First-principles data

CuIn2O4 (Fd-3m) | DFT (r2SCAN) | density of states within about 0.4 eV of the Fermi level: 0.433 states/eV per atom | spin polarisation near the Fermi level: -97.24 % | largest spin moment on one atom: 0.643 μB
AuIn5S8 (F-43m), with the lattice vectors of AgIn5S8 | DFT-PBE (remark: doubtful) | density of states within about 0.4 eV of the Fermi level: 0.051 states/eV per atom
MgAl (Fd-3m) | DFT-PBE | density of states within about 0.4 eV of the Fermi level: 0.433 states/eV per atom
beta-Ta (P42/mnm), +1% biaxial strain parallel to (001) | DFT-PBE | density of states within about 0.4 eV of the Fermi level: 0.875 states/eV per atom | energy relative to the unstrained cell: 3.285 meV/atom | mean in-plane stress, positive in tension: 2.835 GPa
PtSTe (P2/m), ordering with Pm symmetry, 67% of pairs unlike | PBE+D3(BJ) | density of states within about 0.4 eV of the Fermi level: 0.313 states/eV per atom | energy relative to the P21/m order: -6.640 meV/atom
HfTiTaN3 (P-3m1), -1.5% biaxial strain parallel to (0001) | DFT (r2SCAN) | density of states within about 0.4 eV of the Fermi level: 0.352 states/eV per atom
Mg2Cu (P6222), [1-100] axis strained uniaxially by +2% | DFT-PBE | density of states within about 0.4 eV of the Fermi level: 0.319 states/eV per atom
ordered Ta0.5Nb0.5N (Pmm2) | DFT-PBEsol | density of states within about 0.4 eV of the Fermi level: 0.092 states/eV per atom
Ta3CrO8 (Immm) | DFT (LDA) | density of states within about 0.4 eV of the Fermi level: 0.344 states/eV per atom | spin polarisation near the Fermi level: -29.92 % | largest spin moment on one atom: 2.582 μB
RuRhCo2Al4 (Pmm2), +1.5% uniaxial strain along [001] | DFT-PBEsol | density of states within about 0.4 eV of the Fermi level: 0.406 states/eV per atom | energy relative to the unstrained cell: 2.561 meV/atom | uniaxial stress, positive in tension: 4.628 GPa
AlB2P3 (P3m1) | vdW-DF-cx (remark: doubtful: the average over energy may be far from the value at the Fermi level itself, and can even change the other way) | density of states within about 0.4 eV of the Fermi level: 0.205 states/eV per atom
MgZn2-type TiZn2, +3% biaxial strain parallel to (0001) | optB86b-vdW (remark: doubtful) | density of states within about 0.4 eV of the Fermi level: 1.116 states/eV per atom